Computed values

| Formula | System | Functional | Remark | Distance from adsorbate Cl to the bonded surface Ta atom [Å] | Vertical distance above the highest heavy atom of the adsorbate-free surface [Å] |
|---|---|---|---|---|---|
| clean, distorted cubic TaN(100) surface | Cl atom (bonded to Ta of the surface) of reacted SiH2Cl2 (split into ClH2Si (on Ta) and Cl (on Ta)), surface concentration Γ = 0.65 nm⁻² | r2SCAN+rVV10 | the thin slab distorts; the surface is metastable, as it has a lower form; other products may be lower | 2.40 | 1.8 |